Calculated properties

Q: What does r²SCAN+rVV10 give for LiInS2 [Pna21]?
A: The incompressibility is 42 GPa.

Q: What does DFT-r2SCAN give for Mo2TaB2 [P4/mbm]?
A: The incompressibility is 298 GPa.

Q: What does DFT-r2SCAN give for Mn5Ge3 [P6_3/mcm]?
A: The incompressibility is 104 GPa.

Task: estimate the DFT-r2SCAN result for lanthanum oxytelluride [I4/mmm].
Answer: incompressibility 72 GPa

Q: What does DFT-r2SCAN give for tritin tetroxide [P4_2/mbc]?
A: The incompressibility is 65 GPa.

Q: What does r²SCAN+rVV10 give for AsTeS2 [P1]?
A: The incompressibility is 8 GPa.

Task: estimate the r²SCAN+rVV10 result for Mg3SeS2 [Immm].
Answer: incompressibility 76 GPa

Q: What does DFT (LDA) give for Pb3Sb8 [R-3m]?
A: The incompressibility is 47 GPa.

Q: What does DFT-PBEsol give for Sc6SbSe4 [Cmcm]?
A: The incompressibility is 86 GPa.

Task: estimate the DFT-r2SCAN result for ScMnGe [P-62m].
Answer: incompressibility 92 GPa

Task: estimate the DFT-r2SCAN result for NbCuTe2 [P2_1/m].
Answer: incompressibility 70 GPa

Q: What does DFT-r2SCAN give for Rh3Ni [P6_3/mmc]?
A: The incompressibility is 251 GPa.

Task: estimate the r²SCAN+U result for V2ScO6 [P1].
Answer: incompressibility 143 GPa

Q: What does DFT-r2SCAN give for Al3AgAs2Te2 [Fmm2]?
A: The incompressibility is 60 GPa.

Task: estimate the DFT-r2SCAN result for Ta2CaN3 [P6_3/mcm].
Answer: incompressibility 267 GPa

Q: What does r²SCAN+rVV10 give for Zn2CdSe3 [Cc]?
A: The incompressibility is 63 GPa.